DFT results

an O vacancy near the interface of amorphous Al2O3 on amorphous InGaZn4O7, 5.1 Å into the amorphous Al2O3 from interface 2, at a site bonded to 3 Al | HSE06 (remark: one site in one model; one charge is only metastable; this method missed its lab check) | thermodynamic charge-state transition energy (+1/0) measured from the valence band top of amorphous InGaZn4O7: 3.45 eV | CTL (+1/0) depth below the a-InGaZn4O7 CBM: -0.98 eV | thermodynamic charge-state transition energy (+1/0) measured from the valence band top of amorphous Al2O3: 3.27 eV | CTL (+1/0) depth below the a-Al2O3 CBM: 2.17 eV
N on O's site near the interface of amorphous HfO2 on amorphous InGaZn4O7, 0.5 Å into the amorphous InGaZn4O7 from interface 1 | r²SCAN (remark: one site in one model; a metastable level in HSE06; the glass itself may hold the carrier; the same calculation in HSE06 missed its lab check) | thermodynamic charge-state transition energy (+1/0) measured from the valence band top of amorphous InGaZn4O7: 0.71 eV | thermodynamic charge-state transition energy (0/-1) measured from the valence band top of amorphous InGaZn4O7: 0.90 eV